* a-HfO₂ functionalized with OH at 6.7 groups/nm², surface Hf atom (bonded to 6 O, and to O of the adsorbate; 3.3 Å below the adsorbate-free surface's top heavy atom) beside intact adsorbed EtOH, coverage 0.84 × 10¹⁴ cm⁻²: HSE06 ΔSCF on r2SCAN+rVV10 geometries (remark: its lab check passed, but had no case like this; one small patch, and a learned potential made the glass; less sure for a transition metal in a compound) ΔBE(Hf 4f7/2) vs. the substrate peak 0.30 eV
* InGaZnO₄ (space group R3m) doped with 3.1×10²¹ cm⁻³ S on 6.25% of the O sites, crystal with Ga and Zn in separate layers, periodic array of neutral dopants, site beside 1 Ga and 3 Zn, at the undoped r2SCAN lattice, site symmetry 3m, no spin-orbit coupling: HSE06 on r2SCAN geometries (remark: not checked against measurements; another form is close in energy, and other methods may prefer it) change in VBM energy due to doping, with the host atom cores as reference 0.611 eV, valence-band-edge spectral weight after doping 56 %, S share of the VB edge 33 %, CBM energy of the doped crystal relative to the pristine CBM, after alignment at the host cores 0.161 eV, conduction-band-edge spectral weight after doping 94 %, CBM weight on S 2.6 %
* free pair of neutral ruthenium and lutetium atoms, most stable electronic state found, E = 0 for the dissociated atoms: scalar-relativistic Hartree-Fock (remark: not checked against measurements) interaction energy at a separation of 0.8 Å 600.6 eV, interaction energy at a separation of 0.9 Å 352.8 eV, interaction energy at a separation of 1 Å 210.1 eV, interaction energy at a separation of 1.1 Å 127.2 eV, interaction energy at a separation of 1.2 Å 77.77 eV, interaction energy at a separation of 1.3 Å 47.69 eV
* polar orthorhombic (Pca21) ZrO₂ with Sn on 3.12% of the cation sites, cell and ions relaxed to zero stress, single Zr₃₁SnO₆₄ SQS cell: HSE06 (remark: not checked against measurements) bulk modulus (Voigt–Reuss–Hill average) 195 GPa, arithmetic mean of the Voigt and Reuss shear moduli 106 GPa
* AlN(101̄0) passivated with one NH₂ group on every outermost Al and one H atom on every outermost N, band of the antisymmetric N-C stretch of CH3 bonded to N (mixed with the skeletal bend at Hf bonded to five N; 2 modes per cell) at the reacting site after the step N-H* + Hf(NMe2)4 → N-Hf(NMe2)3* + HNMe2, A_cell = 0.9 nm²: r2SCAN+rVV10 (remark: the product may have lower forms) mean bond distance of the stretching bonds 1.446 Å
* H/Ru(0001) (1 ML, fcc hollow), I atom (bonded to 3 Ru of the surface) of reacted SiI4 (split into I3Si (on Ru) and I (on Ru)), coverage 0.99 × 10¹⁴ cm⁻²: r2SCAN ΔSCF on r2SCAN+rVV10 geometries (remark: its lab check passed, but had no case like this; other products may be lower) E_B(I 3d5/2) (E_F = 0, calibrated to one experimental line) 619.47 eV
* gaseous HfF4(thf)⁻, doublet, anion of: tetrafluoro(tetrahydrofuran)hafnium: ωB97X-D3(BJ) (remark: the ion is at best metastable) largest F–Hf–O bond angle 88 °
* dried amorphous SiO₂ substrate with exposed, strained silicon sites and 1.4 × 10¹⁴ free OH groups per cm², reacted SiCl4 (split into Cl3Si (on O) and Cl (on Si)), coverage 0.69 × 10¹⁴ cm⁻²: r2SCAN on r2SCAN+rVV10 geometries (remark: one small patch, and a learned potential made the glass; the surface is metastable, as it has a lower form; other products may be lower) adsorbate-induced vacuum level shift relative to the adsorbate-free surface 0.06 eV
* non-crystalline InGaZnO₄, O vacancy holding two H (charge +1; with a neutral H atom or a hole on O): HSE06 on r2SCAN geometries (remark: not checked against measurements; a learned potential made the glass; such forms are almost never the stable ones; some sites aren't minima in HSE06; most sites ionize in HSE06) standard deviation of the full EPR spectrum due to In, Ga and H hyperfine coupling, averaged over 5 sites 19.8 mT, second-moment width √M_2 of the whole EPR spectrum from In, Ga and H hyperfine couplings (lowest of 5 sites) 16.1 mT, maximum standard deviation of the full EPR spectrum due to In, Ga and H hyperfine coupling among 5 sites 25.8 mT, 1σ spread over 5 sites in the rms width of the full EPR spectrum due to In, Ga and H hyperfine splittings 3.9 mT
* WF₆ adsorption on GaN(0001) covered by OH on 0.75 and H₂O on 0.25 of the top Ga atoms, non-dissociative adsorption, θ = 0.95 nm⁻²: HSE06-D3//r2SCAN+rVV10 (remark: not checked against measurements; the slab has an unscreened polarization field; the surface is metastable, as it has a lower form; a bond of the surface opens) adsorption energy (negative if bound) -1.71 eV
* gaseous MnOF⁺, quartet, cation of: fluorooxomanganese: ωB97X-D3(BJ) zero-point energy correction 0.099 eV
* gas-phase dissociation TiH4⁺ (rearranged) → TiH3⁺ (rearranged) + H: ωB97M-V//ωB97X-D3(BJ) (remark: not checked against measurements; unsure, as CCSD(T) disagrees; spin-contaminated) 0 K dissociation energy 2.05 eV
* CH₃ adsorbate on the silicon-terminated (112) face of tetragonal-phase MoSi₂: r2SCAN+rVV10//rev-vdW-DF2 (remark: the same calculation in rev-vdW-DF2 missed its lab check on binding energies) harmonic Gibbs free energy of adsorption at 10 Pa and 200 °C -1.56 eV, harmonic Gibbs free energy of adsorption at 10 Pa and 300 °C -1.32 eV, harmonic Gibbs free energy of adsorption at 10 Pa and 400 °C -1.09 eV
* interstitial hydrogen in amorphous indium gallium zinc oxide (In:Ga:Zn = 2:2:1), average over sites, Fermi energy at the conduction band bottom, with respect to ½H₂: HSE06 (remark: a learned potential made the glass; not checked against measurements) E_f (q = +1) -0.71 eV, formation energy in charge state -1 (hydride configurations only for charge -1) 1.18 eV
* gas-phase ion-pair formation e⁻ + In(OMe)3 → In(OMe)2⁻ + OCH3⁺ (rearranged) + e⁻: r2SCAN-D4//ωB97X-D3(BJ) (remark: not checked against measurements) thermochemical onset at 0 K 7.52 eV
* [Co(NO₃)(OH)(H₂O)₄] species in an aqueous medium, octahedral, quartet, ligand bound by 1 O; ligand, in any protonation state: nitrate: B3LYP-D4/C-PCM with no outer waters Co–O bond distance to the ligand 2.220 Å, Co–O(hydroxo) bond length 1.935 Å, shortest cobalt–water bond length 2.137 Å, d_max(Co–OH2) 2.193 Å
* a Si vacancy near the interface of HfO2 on Si(001), 8.5 Å into the Si from interface 1, the upper (001) face of Si against HfO2, at a site bonded to 4 Si: HSE06 (remark: one site in one model; this method missed its lab check) effective correlation energy U (negative for negative-U behavior), charge state +1 0.47 eV
* ZrO2 [Pca21], Au on Zr's site: HSE06 (remark: spin-orbit coupling matters here, and is left out; less sure for a partly filled d or f shell; a charge may not be stable; the host's gap may be too narrow) (+/0) charge transition level above the VBM 1.41 eV, (+/0) charge transition level below the CBM 4.11 eV, (0/−) charge transition level above the VBM 1.46 eV, (0/−) charge transition level below the CBM 4.07 eV
* the reaction HCN* → CH* + N* on N/Ti-terminated TiN(100): harmonic transition-state theory on RPBE//rev-vdW-DF2 log10(k_f/s⁻¹) at 200 °C -17.4, log10(k_f/s⁻¹) at 300 °C -12.2, log10(k_f/s⁻¹) at 400 °C -8.5, log10 of the backward rate constant in site⁻¹ s⁻¹ at 300 °C and unit coverages 5.2, log10 of the reaction probability per incident gas molecule at 300 °C -28.4
* tungsten (W) [Pm3̄n], Al on a lattice site, energetically preferred site among the inequivalent ones: RPBE on r2SCAN geometries (remark: not checked against measurements) impurity formation energy of Al with μ_Al = E_bulk(Al) 0.16 eV
* iridium (Ir) [Fm3̄m], (111)[112̄] shear test under a steady hydrostatic tensile preload of 2 GPa, otherwise free to deform, stress and strain zeroed after preloading: r2SCAN d(Ir–Ir) (most elongated Ir–Ir bond, shear strain γ = 0%) 2.723 Å, d(Ir–Ir) (most elongated Ir–Ir bond, shear strain γ = 1.4%) 2.740 Å, d(Ir–Ir) (most elongated Ir–Ir bond, shear strain γ = 3.5%) 2.768 Å, d(Ir–Ir) (most elongated Ir–Ir bond, shear strain γ = 7%) 2.818 Å, d(Ir–Ir) (most elongated Ir–Ir bond, shear strain γ = 10.5%) 2.872 Å
* amorphous In-Ga-Zn-O (In:Ga:Zn = 4:2:3), Ga atom (bonded to 4 O; 2.86 Å from the defect) at interstitial H (charge -1; as H on metal; nearest metals In at 1.9 Å, In at 1.9 Å, Ga at 2.8 Å, Ga at 2.9 Å and In at 3.2 Å): r2SCAN (remark: such values missed their lab check; a learned potential made the glass; usually not the lowest form at this charge) C_Q(⁷¹Ga) -16.3 MHz, quadrupole asymmetry parameter η 0.62
* orthorhombic tantalum(V) nitride, Ru interstitial, at the chemical-potential limit giving the lowest formation energy, Δμ(Ru) = 0 eV (elemental reference): r2SCAN with HSE06 band edges (remark: a lower state may be missing; not checked against measurements) defect formation energy at the valence band maximum (q = +4) -2.56 eV, defect formation energy at the valence band maximum (q = +3) -1.87 eV, defect formation energy at the valence band maximum (q = +2) -1.26 eV, defect formation energy at the valence band maximum (q = +1) 0.01 eV, defect formation energy at the valence band maximum (q = 0) 1.86 eV, defect formation energy at the valence band maximum (q = -1) 4.34 eV
* 4H-silicon carbide, O interstitial next to a Si-on-C antisite defect, 4H polytype, +2 charge state, C site with 4 Si neighbors at 1.88–1.90 Å: r2SCAN (remark: such values missed their lab check; the frozen core may make Si's shifts 10 to 20% too large) Si 2p binding energy shift relative to defect-free bulk in the initial-state approximation (single atom 0.9 Å from the defect centre) 0.86 eV, Si 2p binding energy shift relative to defect-free bulk in the initial-state approximation (single atom 1.9 Å from the defect centre) 1.80 eV, initial-state ΔE_B(Si 2p), defective minus perfect crystal, for a single atom 2.4 Å from the defect centre (lower signed value of 2 site types there) 0.39 eV, initial-state chemical shift of the silicon 2p binding energy, referenced to the perfect lattice, for the atom with the higher value of 2 distinct kinds lying 2.4 Å from the centre of the defect 1.45 eV, Si 2p binding energy shift relative to defect-free bulk in the initial-state approximation (single atom 2.5 Å from the defect centre) 0.25 eV, initial-state ΔE_B(Si 2p), defective minus perfect crystal, for a single atom 3.3 Å from the defect centre (lower signed value of 2 site types there) 0.92 eV
* tetragonal (P42/nmc) ZrO2 with Y on 12.5% of the cation sites and Mo on 6.25% of the cation sites, stress-free, one quasi-random Zr26Y4Mo2O64 cell: HSE06 (remark: not checked against measurements; the tetragonal cell is distorted, and is tetragonal only on average) calculated band-gap energy (counting any defect levels) 3.89 eV
* HBr adspecies on the Si termination of C54 TiSi₂(111): detailed balance with unit sticking on optB88-vdW//rev-vdW-DF2 (remark: the same calculation in rev-vdW-DF2 missed its lab check on binding energies) log10 k_des(200 °C) in s⁻¹ 11.5, log10 k_des(300 °C) in s⁻¹ 12.0, log10 k_des(400 °C) in s⁻¹ 12.2
* Al(CH₂CHCH₂)(N(CH₃)₂)2 adsorbed at the IrAl(110) facet with mixed aluminum and iridium termination: RPBE//rev-vdW-DF2 (remark: the same calculation in rev-vdW-DF2 missed its lab check) adsorption energy E_ads (negative = bound) -1.47 eV, E_form using solid Al and CH₄, NH₃ and H₂ gases as references 6.49 eV
* Co [Fm-3m], Zn on Co's site: RPBE (remark: this method missed its lab check) change in defect formation energy at -1.5% volumetric strain under hydrostatic deformation 43 meV, change in defect formation energy at +1.5% volumetric strain under hydrostatic deformation -43 meV, strain-induced change in formation energy, (111) biaxial strain of -2% 82 meV, strain-induced change in formation energy, (111) biaxial strain of +2% -84 meV, strain-induced shift in formation energy, uniaxial stress along [100], ε = -1% 7 meV, strain-induced shift in formation energy, uniaxial stress along [100], ε = +1% -9 meV
* 3C-SiC (F-43m) with As on 3.7% of the C sites (1.8×10²¹ cm⁻³), periodic array of neutral dopants, at the undoped r2SCAN lattice, no spin-orbit coupling: TASK on r2SCAN geometries (remark: the same calculation in HSE06 missed its lab check) Fermi level with the valence band maximum set to zero 2.401 eV, optical m* for n-type carriers 0.355 m_e, bare plasma frequency ω_p 2.64 eV
* F_i in a stack of amorphous SiO₂ between W(110) electrodes at 1.8 excess O per square nanometre, interface 1, 1.6 Å from the electrode's surface plane, 8.8×10¹³ /cm²: PBEsol (remark: one site in one model; not checked against measurements) E_f at the electrode's E_F (F₂ molecule reference) -3.79 eV
* β-Si₃N₄(0001) with NH₂ and NH coverages of 6.0 and 6.0 nm⁻², recoil ejection of NH2 from the surface, 1.50 nm² cell, 0 K, one simulation of a 5.573 eV kick along the outward normal to the whole NH₂ unit, which is anchored by 1 N-Si bond and whose N sits 0.86 Å below the top atom: r2SCAN molecular dynamics restoring force on NH₂ at 6.61 fs 3.86 eV/Å, restoring force on NH₂ at 14.99 fs 3.29 eV/Å, restoring force on NH₂ at 26.63 fs 2.10 eV/Å, restoring force on NH₂ at 44.63 fs 0.43 eV/Å, restoring force on NH₂ at 67.13 fs 0.29 eV/Å, restoring force on NH₂ at 95.63 fs 0.10 eV/Å
* Ti substituting for Si at the coincidence interface of C54 TiSi2(001) with Ti-terminated TiN(111), one antisite atom per 1.38 nm², matched at 7:19 surface cells, rotated by 4.2°, TiN strained by -3.1% and -3.6%, with a the shortest axis and c the longest: RPBE (remark: the same calculation in r2SCAN missed its lab check; an idealized interface, with no sites tried inside the TiN; a lower, rearranged form isn't counted; the host has moments that may be an artifact; the interface was relaxed in a higher electronic state; the conductor would break within itself first) negative of the Rice–Wang embrittling potency for an antisite atom on the TiN fracture surface 0.95 eV